DFT results

## a-InGaZnO4 (cooling rate 3 K/ps), O atom (bonded to 1 In, 1 Ga and 1 Zn at 1.84 to 2.17 Å), no defects, quench #8
LAK on r²SCAN geometries results
remark: such values missed their lab check; a learned potential made the glass
¹⁷O quadrupole coupling constant (C_Q): -3.46 MHz